Formula & Symmetry & Case & Functional & Strain energy E$_{s}$ [meV per atom] & Average in-plane normal stress (+ tensile, − compressive) [GPa] \\
\hline
ZrHfO$_{4}$ & Pc, no. 7 & -2.4% biaxial strain in the (001) plane, other dimensions held & PET-OMAD-S (machine-learned potential) & 18.63 & -11.42 \\
AlB3N3P & Cm & +3% biaxial strain in the (001) plane, other dimensions held & GFN1-xTB (tight binding) & 19.38 & 9.390 \\